Simulation summary

Calculations on Ba4MgSi2N6 [Fddd] with HSE06 yield a calculated band gap of 2.57 eV. Calculations on Al6Sr4O12Te sodalite with HSE06 yield a calculated band gap of 3.76 eV. With HSE06, we obtain for SnMn8Sr8Na7H48 [Cm] a calculated band gap of 1.93 eV. Calculations on Al5Sb3Te3 [Pmm2] with HSE06 with spin-orbit coupling yield a calculated band gap of 1.43 eV. Calculations on FeGeSi30 [P1] with HSE06 yield a calculated band gap of 1.22 eV. With HSE06, we obtain for Al2GeTe [P-4m2] a calculated band gap of 0.99 eV. With HSE06, we obtain for ZrBaTeO6 [P-31c] a calculated band gap of 4.66 eV. With HSE06, we obtain for SnCr12Ba17S36 [P1] a calculated band gap of 1.65 eV.